the aqueous cleavage of the Si-O bond of Si(OH)2F-OSiH3 (a cluster model of SiO2) by water (helped by NH4⁺) (3 further explicit waters, etchant at 1 mol/L, associative path) was studied in ωB97M-V/C-PCM//B3LYP-D4 (remark: this method missed its lab check), where its product-complex free energy at 25 °C, referenced to the free reactants equals 39.0 kJ/mol.
the gas-phase dissociation IrMeCl3 → IrMeCl2 + Cl was studied in ωB97M-V//ωB97X-D3(BJ) (remark: not checked against measurements), where its D_0 equals 2.33 eV.
Within RPBE//rev-vdW-DF2, the reaction Mo(CH2CHCH2)Cp(CO)2* + H* → MoCp(CO)2* + CH3CHCH2* on Mo(110) (remark: only an estimate, as no saddle converged) is found to have an activation barrier from reactants adsorbed at infinite separation of 1.57 eV.
wz-AlN:Ca,Hf with 8.33% Ca and 8.33% Hf as percentages of all cation sites ((0001) film at 0% biaxial strain, one quasi-random Al40Ca4Hf4N48 cell) was studied in r2SCAN+rVV10, where its mean Z*$_⊥$(N), perpendicular to c equals -2.62 e and its average Born effective charge of N along the c axis equals -2.80 e.
the aqueous equilibrium [Y(H2O)8]³⁺ + HPO4²⁻ ⇌ [Y(HPO4)(H2O)8]⁺ (ligand, in any protonation state: phosphate) was studied in ωB97M-V/SMD//B3LYP-D4 with no outer waters (remark: this method missed its lab check; the method's mean absolute error on like measurements is 8.1 log units), where its log10 K$_{assoc}$ at T = 25 °C equals 12.7 and its standard Gibbs energy of reaction (Δ$_r$G°) at 25 °C equals -72.5 kJ/mol.
Within HSE06, the point defect Ag$_{\mathrm{In}}$ in ZnInGaO$_4$ (R3m, no. 160) is found to have a lowest thermodynamically stable charge state of -2 e.
Within ωB97X-D3(BJ), the transition state of the gas-phase reaction HN(CH3)2 + SiH(OSiH3)3 → H2 + Si(OSiH3)3(N(CH3)2) (singlet path; second reactant: a molecular model of a hydride; surface modeled: silica) is found to have a magnitude of the imaginary wavenumber of 799 cm-1 and a Σq_Hirshfeld (atoms of reactant 1) of 0.31 e.
P42/nmc tetragonal ZrO$_2$, Gd on 12.5% of cation sites, compensating O vacancies on 3.12% of O sites (clamped to the polar phase's (001) plane at -2% biaxial strain, in its own lowest orientation, one quasi-random Zr28Gd4O62 cell) was studied in PBEsol (remark: not checked against measurements), where its average high-frequency dielectric constant ε$_∞$ equals 5.43.
Within TASK on r2SCAN geometries, heavily indium-doped Si$_3$Ge (P-4m2) with 4.17% silicon-site substitution (1.5×10²¹ cm⁻³) (ordered alloy, periodic array of neutral dopants, site beside 2 Si and 2 Ge, at the undoped r2SCAN lattice, site symmetry mm2, no spin-orbit coupling) (remark: not checked against measurements; another form is close in energy, and other methods may prefer it) is found to have a VBM position above E$_F$ of 0.420 eV and an energy difference between the conduction band edge and the Fermi level (E$_c$ − E$_F$) of 0.966 eV.
The reaction Mo(NtBu)2(NMe2)2 → Mo(NtBu)(NMe2)2* + NtBu* (Mo(NtBu)2(NMe2)2 = bis(tert-butylimido)bis(dimethylamido)molybdenum) on clean tungsten (110) surface (1.48 nm² cell, gas at 10 Pa) was studied in transition-state theory on r2SCAN+rVV10 (remark: this method missed its lab check on sticking probabilities; other bonds change too; the saddle covers only part of the step; with estimated vibrations), where its log10 of the net rate per site in s⁻¹ at 150 °C, ignoring competing reactions equals 4.2, its log10 of the net rate per site in s⁻¹ at 250 °C, ignoring competing reactions equals 4.1, its log10 of the net rate per site in s⁻¹ at 350 °C, ignoring competing reactions equals 4.1 and its log10 of the net rate per site in s⁻¹ at 450 °C, ignoring competing reactions equals 4.0.
the gas-phase reaction HfCpCl3 + Si(OCH3)(OSiH3)3 → Hf(OSi(OSiH3)3)CpCl2 + CH3Cl (second reactant: a molecular model of a methoxy group; surface modeled: silica) was studied in ωB97M-V//ωB97X-D3(BJ) (remark: not checked against measurements), where its enthalpy of reaction at 298 K equals -33.7 kJ/mol, its reaction Gibbs energy Δ$_r$G at 100 °C and 1 bar equals -15.2 kJ/mol, its reaction Gibbs energy Δ$_r$G at 200 °C and 1 bar equals -10.0 kJ/mol, its reaction Gibbs energy Δ$_r$G at 300 °C and 1 bar equals -4.8 kJ/mol and its reaction Gibbs energy Δ$_r$G at 400 °C and 1 bar equals 0.5 kJ/mol.
The band of the torsion of NH2 bonded to Al (mixed with the wag of NH2 bonded to Al; the lower in wavenumber of 2 such; one mode per cell) on AlN(0001) with 0.75 ML NH$_2$ and 0.25 ML NH$_3$ on the top-layer Al atoms (1.0 nm² cell) was studied in PBEsol (remark: not checked against measurements; the slab has an unscreened polarization field; rough, from few k-points), where its in-plane IR intensity per cell (x + y) equals 0.0 km/mol.